Calculations on HfZrO4 (space group I4_1md) with r2SCAN yield a percent change of axes for 1 percent of volume (a) of 0.40 and a percent change of axes for 1 percent of volume (c) of 0.20.
With r2SCAN, we obtain for Ca2AlF7 (space group Pnma) a percent change of axes for 1 percent of volume (a) of 0.41, a percent change of axes for 1 percent of volume (b) of 0.32 and a percent change of axes for 1 percent of volume (c) of 0.27.
With r2SCAN, we obtain for HfZr2C3 (space group P-3m1) a percent change of axes for 1 percent of volume (a) of 0.34 and a percent change of axes for 1 percent of volume (c) of 0.33.
With r2SCAN, we obtain for CuGaSeS (space group I2_12_12_1) a percent change of axes for 1 percent of volume (a) of 0.35, a percent change of axes for 1 percent of volume (b) of 0.33 and a percent change of axes for 1 percent of volume (c) of 0.32.
With r2SCAN, we obtain for Sr2ZrSnO6 (space group P2_1/c) a percent change of axes for 1 percent of volume (a) of 0.32, a percent change of axes for 1 percent of volume (b) of 0.35 and a percent change of axes for 1 percent of volume (c) of 0.33.
With r2SCAN, we obtain for BaPr2CuO5 (space group P4/mbm) a percent change of axes for 1 percent of volume (a) of 0.35 and a percent change of axes for 1 percent of volume (c) of 0.30.
Calculations on PtTe (space group R-3m) with r2SCAN+rVV10 yield a percent change of axes for 1 percent of volume (a) of 0.15 and a percent change of axes for 1 percent of volume (c) of 0.69.
Calculations on CuCdAlS3 (space group Cm) with r2SCAN yield a percent change of axes for 1 percent of volume (a) of 0.33, a percent change of axes for 1 percent of volume (b) of 0.35 and a percent change of axes for 1 percent of volume (c) of 0.33.
With r2SCAN, we obtain for ZnGa2SiAs4 (space group I-42m) a percent change of axes for 1 percent of volume (a) of 0.34 and a percent change of axes for 1 percent of volume (c) of 0.33.
Calculations on Pb4Zr3TiO12 (space group Pm) with r2SCAN yield a percent change of axes for 1 percent of volume (a) of 0.45, a percent change of axes for 1 percent of volume (b) of 0.23 and a percent change of axes for 1 percent of volume (c) of 0.32.
Calculations on SrCoO3 (space group R-3m) with r2SCAN+U yield a percent change of axes for 1 percent of volume (a) of 0.34 and a percent change of axes for 1 percent of volume (c) of 0.31.
With r2SCAN, we obtain for Ag2AlBS4 (space group I-4) a percent change of axes for 1 percent of volume (a) of 0.29 and a percent change of axes for 1 percent of volume (c) of 0.42.